Calculated properties

r2SCAN meta-GGA gives a vacancy of O next to interstitial H in alpha-quartz GeO2 (P3121) (in its lowest form at each charge) (remark: not checked against measurements) a relaxation volume (charge +1, Fermi level at the valence band top) of -10.0 Å³, a relaxation volume (charge +1, Fermi level at the conduction band bottom) of -3.3 Å³, a slope of the formation energy with tensile biaxial strain in the (001) plane (charge +1, Fermi level at the valence band top) of 45 meV/%, a slope of the formation energy with tensile strain under uniaxial stress along [100] (charge +1, Fermi level at the valence band top, minimum over orientations) of -2 meV/% and a slope of the formation energy with tensile strain under uniaxial stress along [100] (charge +1, Fermi level at the valence band top, maximum over orientations) of 27 meV/%.